A defect pair of substitutional carbon on the oxygen site and substitutional lanthanum on the zirconium site in HfZrO4 in No. 7 (polar orthorhombic phase, Hf and Zr in alternate (001) planes, charge 0, at a 3-fold site of O, C1 symmetry) was studied in r2SCAN, where its carbon–oxygen bond distance in the defect center equals 1.443 Å and its total spin magnetic moment equals 1 μ_B.